hcp Ru(0001) / 4 atomic planes of W2N (fcc metal with ordered N in half of its octahedral holes)(001) / hcp Ru(0001) junction, listed from the bottom up, matched at 15:5:15 surface cells, strained by up to 2.4%, each crystal's close-packed rows turned from the last one's by 4° then 4°
functional: GGA-PBEsol
remark: the same calculation in r2SCAN missed its lab check; an idealized interface; a layer is distorted or partly rebuilt; a lower structure may exist
work of adhesion (between the W2N and the upper Ru): 4.51 J/m²

the bcc Mo(110) / Os2Al3-type Os2Al3(110) junction, listed from the bottom up, matched at 13:3 surface cells, strained by up to 1.9%, each crystal's close-packed rows turned from the last one's by 2°
functional: GGA-PBEsol
remark: the same calculation in r2SCAN missed its lab check; an idealized interface
work of adhesion (between the lower Mo and the upper Os2Al3): 4.60 J/m²

fcc Cu(111) / bcc Mo(001) junction, listed from the bottom up, matched at 9:5 surface cells, strained by up to 1.1%, each crystal's close-packed rows turned from the last one's by 16°
functional: GGA-PBEsol
remark: the same calculation in r2SCAN missed its lab check; an idealized interface
work of adhesion (between the lower Cu and the upper Mo): 3.56 J/m²

fcc Cu(111) / D022 Al3Nb(112) junction, listed from the bottom up, matched at 15:3 surface cells, strained by up to 2.1%, each crystal's close-packed rows turned from the last one's by 11°
functional: RPBE
remark: the same calculation in r2SCAN missed its lab check; an idealized interface
work of adhesion (between the lower Cu and the upper Al3Nb): 2.24 J/m²

coincidence interface of tetragonal MoSi2(110) with Ti-terminated TiN(111), matched at 4:9 surface cells, rotated by 0.1°, TiN strained by 0.9% and 0.6%
functional: GGA-PBEsol
remark: the same calculation in r2SCAN missed its lab check; an idealized interface; its electronic or magnetic state is unsure
work of adhesion: 4.51 J/m²

the fcc Ir(111) / 1 atomic plane of bcc W(110) / fcc Ir(111) junction, listed from the bottom up, matched at 15:14:15 surface cells, strained by up to 1.8%, each crystal's close-packed rows turned from the last one's by 11° then 11°, the two leads twinned
functional: r2SCAN meta-GGA
remark: this method missed its lab check; an idealized interface; a layer is distorted or partly rebuilt
work of adhesion (between the W and the upper Ir): 6.82 J/m²

the Al-terminated θ-CuAl2(110) / MnP-type NiSi(010) junction, listed from the bottom up, matched at 4:3 surface cells, strained by up to 2.5%, each crystal's close-packed rows turned from the last one's by 13°
functional: RPBE
remark: the same calculation in r2SCAN missed its lab check; an idealized interface
work of adhesion (between the lower CuAl2 and the upper NiSi): 1.79 J/m²

W2N (fcc metal with ordered N in half of its octahedral holes)(001) / bcc W(110) junction, listed from the bottom up, matched at 3:8 surface cells, strained by up to 2.3%, each crystal's close-packed rows turned from the last one's by 8°
functional: GGA-PBEsol
remark: the same calculation in r2SCAN missed its lab check; an idealized interface; a lower structure may exist
work of adhesion (between the lower W2N and the upper W): 4.94 J/m²

Pd3Si-terminated Fe2P-type Pd2Si(0001) / 7 atomic planes of N-terminated rock-salt TiN(111) / Pd3Si-terminated Fe2P-type Pd2Si(0001) junction, listed from the bottom up, matched at 3:13:3 surface cells, strained by up to 2.6%, each crystal's close-packed rows turned from the last one's by 7° then 7°, the two leads twinned
functional: GGA-PBEsol
remark: the same calculation in r2SCAN missed its lab check; an idealized interface
work of adhesion (between the TiN and the upper Pd2Si): 1.79 J/m²

Ta-terminated rock-salt TaN(111)/fcc Rh(111) interface, listed from the bottom up, matched at 3:4 surface cells, strained by up to 0.1%, each crystal's close-packed rows turned from the last one's by 30°
functional: r2SCAN meta-GGA
remark: this method missed its lab check; an idealized interface; it has moments that may be an artifact
work of adhesion (between the lower TaN and the upper Rh): 5.92 J/m²

hcp Ru(0001) / C49 HfSi2(001) junction, listed from the bottom up, matched at 17:4 surface cells, strained by up to 1.8%, each crystal's close-packed rows turned from the last one's by 11°
functional: RPBE
remark: the same calculation in r2SCAN missed its lab check; an idealized interface
work of adhesion (between the lower Ru and the upper HfSi2): 3.06 J/m²

C54 TiSi2(001) / Si-terminated fluorite NiSi2(111) junction, listed from the bottom up, matched at 7:12 surface cells, strained by up to 2.5%, each crystal's close-packed rows turned from the last one's by 18°, with a the shortest axis and c the longest
functional: r2SCAN meta-GGA
remark: this method missed its lab check; an idealized interface
work of adhesion (between the lower TiSi2 and the upper NiSi2): 1.93 J/m²

hcp Ru(0001) / PdSi(010) (MnP type) junction, listed from the bottom up, matched at 16:3 surface cells, strained by up to 1.6%, each crystal's close-packed rows turned from the last one's by 9°
functional: r2SCAN meta-GGA
remark: this method missed its lab check; an idealized interface; a lower structure may exist
work of adhesion (between the lower Ru and the upper PdSi): 3.63 J/m²

junction of (111)-oriented fcc copper with (11-20)-oriented P63/mmc-phase Al₃Ir, listed from the bottom up, matched at 21:2 surface cells, strained by up to 2.6%, close-packed rows parallel
functional: GGA-PBEsol
remark: the same calculation in r2SCAN missed its lab check; an idealized interface
work of adhesion (between the lower Cu and the upper Al3Ir): 2.72 J/m²